{"formula": "coherent, periodic (110) multilayer of perovskite-phase SrTiO3 and LaAlO3", "case": "2:2 cation layers per repeat, no external stress", "xc": "PBEsol", "remark": "not checked against measurements", "energy relative to 0.5 perovskite SrTiO3 + 0.5 perovskite LaAlO3 [meV per formula unit]": 28.6}